Calculated properties

## dissociation of gas-phase WBr5⁺ into WBr4⁺ and Br
ωB97M-V//ωB97X-D3(BJ) results
remark: not checked against measurements
dissociation energy (T = 0 K): 1.25 eV

## gas-phase dissociation SiI(OMe)⁺ → SiI + OCH3⁺ (rearranged)
ωB97M-V//ωB97X-D3(BJ) results
remark: not checked against measurements
dissociation energy (T = 0 K): 3.15 eV

## gas-phase dissociation TiCl3(StBu)⁻ → TiCl2(StBu) + Cl⁻
ωB97M-V//ωB97X-D3(BJ) results
remark: not checked against measurements
dissociation energy (T = 0 K): 3.02 eV

## SbBr2⁻ + O dissociation channel of isolated SbOBr2⁻
ωB97M-V//ωB97X-D3(BJ) results
remark: not checked against measurements; a ground state's spin is unsure
dissociation energy (T = 0 K): 5.01 eV

## GeBr⁻ + Cl dissociation channel of isolated GeClBr⁻
ωB97M-V//ωB97X-D3(BJ) results
remark: not checked against measurements
dissociation energy (T = 0 K): 4.23 eV

## gas-phase dissociation HfF4(PH3)⁺ (in loosely held pieces) → HfF3(PH3) + F⁺
ωB97M-V//ωB97X-D3(BJ) results
remark: not checked against measurements
dissociation energy (T = 0 K): 14.64 eV

## gas-phase dissociation SeH(OEt)⁺ → SeH + OEt⁺ (rearranged)
ωB97M-V//ωB97X-D3(BJ) results
remark: not checked against measurements; the ion is at best metastable
dissociation energy (T = 0 K): -0.19 eV

## the gas-phase dissociation ZnMe(OSiH3)⁻ → ZnMe + SiH3O⁻
ωB97M-V//ωB97X-D3(BJ) results
remark: not checked against measurements
dissociation energy (T = 0 K): 1.57 eV

## the gas-phase dissociation Rh(MeCp)(C2H4)2⁺ → Rh(MeCp)(C2H4)⁺ + C2H4
ωB97M-V//ωB97X-D3(BJ) results
remark: not checked against measurements
dissociation energy (T = 0 K): 1.37 eV

## the gas-phase dissociation Sn(GeH3)Cl3⁻ → SnCl3⁻ + GeH3
ωB97M-V//ωB97X-D3(BJ) results
remark: not checked against measurements
dissociation energy (T = 0 K): 0.40 eV

## gas-phase dissociation MoCp(allyl)(CO)2⁺ → MoCp(CO)2 + allyl⁺
ωB97M-V//ωB97X-D3(BJ) results
remark: not checked against measurements
dissociation energy (T = 0 K): 4.72 eV

## WO2F2⁻(g) → WO2F(g) + F⁻(g)
ωB97M-V//ωB97X-D3(BJ) results
remark: not checked against measurements
dissociation energy (T = 0 K): 4.48 eV

## gas-phase dissociation CoCp2⁻ → CoCp + Cp⁻
ωB97M-V//ωB97X-D3(BJ) results
remark: not checked against measurements
dissociation energy (T = 0 K): 2.57 eV

## the gas-phase dissociation SF4Br⁻ → SF4 + Br⁻
ωB97M-V//ωB97X-D3(BJ) results
remark: not checked against measurements
dissociation energy (T = 0 K): 0.79 eV

## TaH2⁻ + O dissociation channel of isolated Ta(O)H2⁻
ωB97M-V//ωB97X-D3(BJ) results
remark: not checked against measurements; a ground state's spin is unsure; spin-contaminated
dissociation energy (T = 0 K): 8.79 eV

## dissociation of gas-phase HCNH⁺ into HNC⁺ and H, parent molecule: iminomethyl radical
ωB97M-V//ωB97X-D3(BJ) results
remark: not checked against measurements
dissociation energy (T = 0 K): 6.48 eV

## gas-phase dissociation GeCl3(dmp)⁺ → GeCl2(dmp)⁺ + Cl, dmp: 3-dimethylaminopropyl
ωB97M-V//ωB97X-D3(BJ) results
remark: not checked against measurements
dissociation energy (T = 0 K): 1.26 eV

## gas-phase dissociation Si(NH2)(OMe)⁺ → Si(OMe)⁺ + NH2
ωB97M-V//ωB97X-D3(BJ) results
remark: not checked against measurements
dissociation energy (T = 0 K): 2.15 eV

## gas-phase dissociation Sb(vinyl)2⁺ → Sb(vinyl)⁺ + C2H3
ωB97M-V//ωB97X-D3(BJ) results
remark: not checked against measurements
dissociation energy (T = 0 K): 3.33 eV

## gas-phase dissociation Te(iPr)Cl⁻ → Te(iPr) + Cl⁻
ωB97M-V//ωB97X-D3(BJ) results
remark: not checked against measurements; a structure keeps a stray imaginary mode
dissociation energy (T = 0 K): 0.60 eV

## WO2Br⁻(g) → WO2(g) + Br⁻(g)
ωB97M-V//ωB97X-D3(BJ) results
remark: not checked against measurements; spin-contaminated
dissociation energy (T = 0 K): 3.52 eV

## gas-phase dissociation PH(CF3)⁺ (rearranged) → PH + CF3⁺
ωB97M-V//ωB97X-D3(BJ) results
remark: not checked against measurements
dissociation energy (T = 0 K): 3.62 eV

## gas-phase dissociation GeH(NMe2)2⁻ → GeH(NMe2)⁻ + NMe2
ωB97M-V//ωB97X-D3(BJ) results
remark: not checked against measurements
dissociation energy (T = 0 K): 2.67 eV

## gas-phase dissociation Hf(NMe2)3(OH)⁻ → Hf(NMe2)2(OH)⁻ + NMe2
ωB97M-V//ωB97X-D3(BJ) results
remark: not checked against measurements; more diffuse functions might bind the anion more; the ion is at best metastable
dissociation energy (T = 0 K): 3.17 eV